Task: estimate the RPBE//rev-vdW-DF2 result for Cl adatom layer on IrAl(110) terminated by both Al and Ir atoms (in-plane cell area 1.02 nm²) (remark: not checked against measurements; lies above a mixture of thinner and denser layers in rev-vdW-DF2).
Answer: E_f per adsorbate at 10.8 nm⁻² (average, referenced to Cl2(g)) -0.96 eV

Q: What does ωB97M-V/SMD//B3LYP-D4 give for the reaction of the HF2⁻ anion with SiF3–SnH3 (model compound for SiGeSn) that cleaves the Si–Sn linkage in water (associative attack at 1 molar etchant, with 3 more water molecules included explicitly) (remark: this method missed its lab check; the change with temperature is unreliable; rough, as its top isn't a saddle)?
A: The ΔG‡ at 80 °C (maximum rise in G from the reactants or any prior minimum) is 34.1 kJ mol⁻¹ and the log10(k_Eyring/s⁻¹) per bond at 80 °C with 1 mol/L etchant is 7.8.

Task: estimate the r2SCAN+rVV10 result for an O atom (in C9H21HfO3; bonded to C and Hf; accepting an H bond from O; one of 3 alike) of the adsorbed product of the step O-H* + Hf(OiPr)4 → O-Hf(OiPr)3* + iPrOH on α-cristobalite SiO2(101) slab with single (Q3) silanols at a coverage of 4.9 nm⁻² (areal coverage of 0.61 per square nanometer) (remark: the product may have lower forms).
Answer: internuclear distance of the oxygen-carbon bond 1.43 angstrom, internuclear distance of the oxygen-hafnium bond 1.99 angstrom, accepted H-bond length (H···acceptor, O donor) 1.77 angstrom and height along the surface normal, measured from the adsorbate-free slab's topmost heavy atom 1.4 angstrom

Task: estimate the r2SCAN+rVV10 result for Hf(NO3)4 adsorbed on amorphous Al2O3 surface bearing 7.2 OH groups per nm² (A = 1.11 nm² per cell) (remark: includes a surface proton's move; one patch of a glass that a learned potential made; the slab has a lower form).
Answer: shortest adsorbate–surface Hf–O distance (Hf of the adsorbate, O of the surface) 2.13 angstrom, shortest adsorbate–surface O–H distance (O of the adsorbate, H of the surface) 2.16 angstrom, largest Hf-O bond stretch on adsorption 5 % and net Bader charge of the adsorbed molecule -0.16 e